Computed values

KTaO2F (P3121, no. 152) by r²SCAN → smallest eigenvalue of the plasma frequency tensor 3.64 eV, intermediate-to-maximum principal plasma frequency ratio 1, total solar absorptance of a smooth, flat surface 41 %, daylight transmittance at a film thickness of 10 nm 89 %, −ε_1/ε_2 at 633 nm 1.62, 633 nm reflectivity 61 %
CdIn (I41md, no. 109), wavelength: 633, thickness: 10 by GGA-PBEsol → smallest eigenvalue of the plasma frequency tensor 7.94 eV, intermediate-to-maximum principal plasma frequency ratio 0.92, 633 nm reflectivity 87 %, −ε_1/ε_2 at 633 nm 2.11, L* value 95, red–green coordinate a* 0.00
LiMgSn (F-43m, no. 216) by r²SCAN → smallest eigenvalue of the plasma frequency tensor 5.70 eV, intermediate-to-maximum principal plasma frequency ratio 1, total solar absorptance of a smooth, flat surface 37 %, daylight transmittance at a film thickness of 10 nm 79 %, −ε_1/ε_2 at 633 nm 0.38, 633 nm reflectivity 29 %
NaLi3Cu2Sn2 (I-42d, no. 122) by r²SCAN → smallest eigenvalue of the plasma frequency tensor 5.84 eV, intermediate-to-maximum principal plasma frequency ratio 0.95, total solar absorptance of a smooth, flat surface 34 %, daylight transmittance at a film thickness of 10 nm 87 %, −ε_1/ε_2 at 633 nm 2.12, 633 nm reflectivity 68 %
MgIn4N5 (I-4), wavelength: 633, thickness: 10 by r2SCAN+rVV10 → smallest eigenvalue of the plasma frequency tensor 2.62 eV, intermediate-to-maximum principal plasma frequency ratio 0.99, width of the transparency window above the lowest plasmon 0.00 eV, 633 nm reflectivity 6 %, −ε_1/ε_2 at 633 nm 0.00, L* value 36
Tl2HgCdO4 (P4/mmm) by r²SCAN → smallest eigenvalue of the plasma frequency tensor 4.17 eV, intermediate-to-maximum principal plasma frequency ratio 0.76, total solar absorptance of a smooth, flat surface 56 %, daylight transmittance at a film thickness of 10 nm 85 %, −ε_1/ε_2 at 633 nm 0.00, 633 nm reflectivity 18 %
Nb2VMo2ReAl2 (C2, no. 5), wavelength: 633, thickness: 10 by r²SCAN → smallest eigenvalue of the plasma frequency tensor 2.55 eV, intermediate-to-maximum principal plasma frequency ratio 0.98, 633 nm reflectivity 57 %, −ε_1/ε_2 at 633 nm 0.00, L* value 79, red–green coordinate a* 1
Ca3Y2Cu5O10 (P4/mmm, no. 123), wavelength: 633, thickness: 10 by r²SCAN → smallest eigenvalue of the plasma frequency tensor 0.64 eV, intermediate-to-maximum principal plasma frequency ratio 1, width of the transparency window above the lowest plasmon 0.26 eV, 633 nm reflectivity 15 %, −ε_1/ε_2 at 633 nm 0.00, L* value 41
Cd2B9N9 (P2/m, no. 10), wavelength: 633, thickness: 10 by r²SCAN → smallest eigenvalue of the plasma frequency tensor 0.00 eV, intermediate-to-maximum principal plasma frequency ratio 0.99, width of the transparency window above the lowest plasmon 1.97 eV, 633 nm reflectivity 65 %, −ε_1/ε_2 at 633 nm 0.00, L* value 82
Zn3In20SnO32 (P-43m, no. 215) by r2SCAN+rVV10 → smallest eigenvalue of the plasma frequency tensor 1.90 eV, intermediate-to-maximum principal plasma frequency ratio 1, total solar absorptance of a smooth, flat surface 76 %, daylight transmittance at a film thickness of 200 nm 20 %, −ε_1/ε_2 at 555 nm 0.00, 555 nm reflectivity 6 %
MgTaN2 (R-3m, no. 166) by r²SCAN → smallest eigenvalue of the plasma frequency tensor 2.86 eV, intermediate-to-maximum principal plasma frequency ratio 1, total solar absorptance of a smooth, flat surface 46 %, daylight transmittance at a film thickness of 200 nm 36 %, −ε_1/ε_2 at 555 nm 0.00, 555 nm reflectivity 17 %
KBa3Ta4O12 (Im-3m, no. 229) by r²SCAN → smallest eigenvalue of the plasma frequency tensor 4.34 eV, intermediate-to-maximum principal plasma frequency ratio 1, total solar absorptance of a smooth, flat surface 40 %, daylight transmittance at a film thickness of 10 nm 96 %, −ε_1/ε_2 at 633 nm 2.72, 633 nm reflectivity 70 %